At the rev-vdW-DF2 level, a two-dimensional (2D) nanosheet of Ti2Tl2AsPSe10 in Cm, no. 8 (N = 2 layers) shows a cleavage energy E_cl of 0.30 J m⁻².